First-principles data

- Ba₄Pt₂CuAu [R3m, #160], 2 + 2 superlattice: DFT (r2SCAN) formation energy -0.58 eV/atom
- BaPt₂CuAgAu [Cccm, #66], 1 + 1 superlattice: r²SCAN+rVV10 formation energy -0.36 eV/atom
- Rb₂Al₂BiAsH₂ [Pm, #6], 1 + 1 superlattice: DFT (PBEsol) formation energy -0.32 eV/atom
- NbAg [Cmme, #67]: DFT (r2SCAN) formation energy 0.09 eV/atom
- Y₂Si₃Ge₃ [C2/m, #12], 2 + 2 superlattice: hybrid DFT (HSE06) formation energy -0.41 eV/atom
- Cs₂SnGeCl₂Br₄ [Cm, #8], 1 + 1 superlattice: DFT (PBEsol) formation energy -1.35 eV/atom
- Ti₁₀VCr [P-62m, #189], 1 + 1 superlattice: TM (remark: doubtful: it includes the strain energy of another functional's geometry) formation energy 0.12 eV/atom
- Pt2Mo-type MoNi₂ [Immm, #71]: DFT (PBEsol) formation energy -0.11 eV/atom
- PtAuAl [Cmmm, #65], 1 + 1 superlattice: hybrid DFT (HSE06) formation energy -0.66 eV/atom
- Ir2SnGe [P-6m2], 1 + 1 superlattice: hybrid DFT (HSE06) (remark: doubtful: it includes the strain energy of another functional's geometry) formation energy -0.33 eV/atom
- MgCdZnHgSe₄ [Pm, #6], 2 + 2 superlattice: hybrid DFT (HSE06) formation energy -0.82 eV/atom
- Hf₃Ti₃Te₄Se₂ [R32, #155], 2 + 2 superlattice: mBEEF (remark: doubtful: it includes the strain energy of another functional's geometry) formation energy -0.80 eV/atom
- ZrVPt4Ga2 [P-3m1], 2 + 2 superlattice: DFT (PBEsol) formation energy -0.73 eV/atom
- TaMnNi₂ [I4/mmm, #139]: rSCAN formation energy -0.20 eV/atom
- PdPtTe₂ [P-3m1, #164], 1 + 1 superlattice: SCAN formation energy -0.38 eV/atom
- Fe₄Ti₂SiGe [P4/mmm, #123], 3 + 3 superlattice: PET-OMat-S+D3(BJ) (machine-learned potential) formation energy -0.69 eV/atom